Simulation summary

compound & symmetry & theory & remark & result \\
\hline
HfTiP & Pnma & r2SCAN meta-GGA & - & Fermi-level density of states 0.72 per eV per atom \\
LaZrSn & I4/mmm & r2SCAN meta-GGA & - & reflectance (λ = 450 nm) 43 %; reflectance (λ = 550 nm) 44 %; reflectance (λ = 633 nm) 48 %; reflectance (λ = 650 nm) 49 % \\
C16H14IN5 & P21 & r²SCAN+rVV10 & - & b-axis electron effective mass 5.2 m₀; electron effective mass m$_e$* at 3° from a 5.9 m₀ \\
Ag$_2$InAlTe$_4$ & I$\bar{4}$ & GW (G₀W₀@r²SCAN) & - & computed smallest valence-to-conduction band separation at the same k-point 1.64 eV; Z factor at the valence band edge 0.77; Z(CBM) 0.79; computed E$_{gap}$ with SO coupling 1.46 eV; computed lowest direct energy gap with spin–orbit effects 1.46 eV \\
La2YIr & Pnma & r2SCAN meta-GGA & - & Bader volume averaged over La sites 30.3 Å^3; Bader volume averaged over Y sites 24.8 Å^3; Bader volume averaged over Ir sites 36.2 Å^3 \\
Bi$_2$ScRhO$_6$ & P2$_1$/c & r2SCAN meta-GGA & - & Rh 4d electron count per atom (filled states) 7.3; normalized first moment of the occupied Rh 4d projected density of states about the VBM -2.40 eV; O 2p electron count per atom (filled states) 5.0; normalized first moment of the occupied O 2p projected density of states about the VBM -3.86 eV \\
Tl$_2$PbNb$_2$O$_7$ & C2/m & r²SCAN+rVV10 & - & Nb quadrupolar coupling constant C$_Q$ (absolute value) 56.4 MHz; highest NQR transition frequency for Nb 9.36 MHz \\
PaCu$_4$Ag & F$\bar{4}$3m & r2SCAN meta-GGA & - & formation energy -0.07 eV atom⁻¹ \\
CuAu$_4$Sn & Pmmm & r2SCAN meta-GGA & elastically unstable & ρ$_{calc}$ 15 g cm⁻³ \\
CaAu$_6$Si$_2$ & P4/mmm & r2SCAN meta-GGA & - & unscreened Drude plasma frequency ħω_p 5.56 eV; minimum unscreened plasma energy over polarizations 4.45 eV; lowest plasmon energy ħω_pl 11.78 eV; LSPR quality factor −ε′/ε″ (λ = 633 nm) 0.49; percentage of solar radiation absorbed by an opaque slab 36 %; daylight transmission at 10 nm thickness 28 % \\
CdAl$_4$P$_4$Se & R3m & r2SCAN meta-GGA & - & n-type DOS effective mass 0.87 m₀; CB effective density of states at 300 K 2e+19 cm^-3; energy separation to the next conduction band 0.50 eV; m$_h$* 1.2 m₀; hole DOS effective mass 2.2 m₀; N$_v$ at 300 K 8.2e+19 cm^-3 \\
TiCoAl & P$\bar{6}$2m & r2SCAN meta-GGA & - & Co–Al nearest-neighbor distance 2.39 Å; Ti–Co nearest-neighbor distance 2.59 Å \\